{"compound": "Pb3HgSe4", "space_group": "P4/mmm, no. 123", "method": "PET-OMAD-S (machine-learned potential)", "remark": "without LO-TO splitting", "top zone-centre optical mode [cm⁻¹]": 151}
{"compound": "K2TiWN4", "space_group": "I-4, no. 82", "method": "DFT-r2SCAN", "theoretical band-gap energy [eV]": 2.28}
{"compound": "Na2Li2MgZnTe4", "space_group": "Cm", "system": "+2.4% uniaxial strain along [010]", "method": "DFT-HSE06", "longest Na–X distance (X = first-shell neighbor) [angstrom]": 3.669, "mean lateral strain ε_lat [%]": -0.651}
{"compound": "C5H5NTe3", "space_group": "P-1, no. 2", "method": "r2SCAN+D3(BJ)", "atomic volume [A^3/atom]": 14.9}
{"compound": "V3Al", "space_group": "Cmcm, no. 63", "method": "DFT-r2SCAN", "density of states within about 0.2 eV of the Fermi energy [states/eV per atom]": 0.653, "total-energy difference E − E_P63/mmc [meV atom⁻¹]": -100.0}
{"compound": "Ba2MgAgAl4", "space_group": "C2/m, no. 12", "system": "+1.6% strain along the [010] axis, no transverse cell relaxation", "method": "PET-OMat-S (machine-learned potential)", "ΔE vs. the undeformed cell [meV atom⁻¹]": 1.664, "uniaxial tensile stress (negative in compression) [GPa]": 1.141}
{"compound": "Ni2SiGe", "space_group": "Fm-3m", "system": "at 8 GPa", "method": "MACE-MPA-0 (machine-learned potential)", "lowest optical phonon frequency at Γ (imaginary shown as negative) [cm⁻¹]": 118.9}
{"compound": "chromium diarsenide (CrAs2)", "space_group": "C2/m, no. 12", "method": "PBEsol+DMFT", "largest persistent d-electron local moment in the paramagnet [μ_B]": 0.389, "largest instantaneous d-electron local moment [μ_B]": 1.998, "quasiparticle mass renormalization": 1.365}
{"compound": "Cr2NiCu", "space_group": "P4/mmm, no. 123", "method": "DFT-PBEsol", "magnetic moment per atom [Bohr magnetons per atom]": 0.00}
{"compound": "NbSi", "space_group": "Cmmm, no. 65", "method": "MACE-MPA-0 (machine-learned potential)", "atomic volume [A^3/atom]": 15.8}
{"compound": "Y4Co2InGa3", "space_group": "Cm, no. 8", "system": "+3% [010] uniaxial strain", "method": "DFT-r2SCAN", "remark": "doubtful", "a-axis lattice constant [angstrom]": 10.70, "unit-cell parameter b [angstrom]": 4.110, "unit-cell parameter c [angstrom]": 10.58, "shortest Co–neighbor distance in the first coordination shell [angstrom]": 2.413, "longest Co–X distance (X = first-shell neighbor) [angstrom]": 3.154}
{"compound": "HfZrV2C2N2", "space_group": "C2/m, no. 12", "method": "DFT-PBEsol", "remark": "doubtful", "magnetic moment per atom [Bohr magnetons per atom]": 0.01}